{"compound": "SnCu2Te3", "space_group": "#44", "system": "+3% biaxial strain in the (010) plane, other dimensions held", "method": "r²SCAN", "electronic density of states near the Fermi level (within about 0.2 eV) [states/eV per atom]": 0.133, "ΔE vs. the undeformed cell [meV/atom]": 18.07, "mean in-plane stress σ∥ (positive = tensile) [GPa]": 3.120}